Computed values

Task: estimate the CCSD(T)//ωB97X-D3(BJ) result for the gas-phase dissociative electron attachment e⁻ + GeEtCl → GeEt + Cl⁻ (remark: not checked against measurements).
Answer: thermodynamic threshold (T = 0 K) 0.61 eV

Task: estimate the ωB97M-V//ωB97X-D3(BJ) result for Br⁻ production by DEA to gas-phase GaBr2 with GaBr as the neutral fragment (remark: not checked against measurements).
Answer: thermodynamic threshold (T = 0 K) -1.80 eV

Q: What does CCSD(T)//ωB97X-D3(BJ) give for H⁻ production by DEA to gas-phase C2H3Cl with CHClCH as the neutral fragment (parent molecule: chloroethylene) (remark: not checked against measurements)?
A: The thermodynamic threshold (T = 0 K) is 4.05 eV.

Task: estimate the PBE0-D3(BJ)//ωB97X-D3(BJ) result for the reaction ScFCl2(g) + e⁻ → ScFCl⁻(g) + Cl(g) (remark: not checked against measurements).
Answer: thermodynamic threshold (T = 0 K) 3.96 eV